First-principles data

| crystal | space group | functional | volume [Å³/atom] |
|---|---|---|---|
| SrLaTiN3 | C2/c | HSEsol | 16 |
| MgCr2O(PO4)2 | Pnma | r²SCAN+U | 11 |
| Ba8HfTi7O24 | I4mm | HSE06 | 13 |
| ScTe3 | P2_1/m | r2SCAN | 31 |